Calculated properties

vacant N site near the interface of SiO$_{2}$ on Si$_{3}$N$_{4}$, interface 1, depth 1.1 Å into a-SiO$_{2}$, 3 silicon neighbors by HSE06 (remark: one site in one model; the defect moves or rebonds away from this site; its rebonding leaves an atom further out short of a bond; not converged with the cell's size; this method missed its lab check) → vertical charge transition level above the VBM of amorphous Si$_{3}$N$_{4}$ (charge 0 → +1) 0.46 eV, E$_{relax}$ after vertical transition (0 → +1) 1.53 eV, ΔQ (+1/0) 3.1 amu^½ Å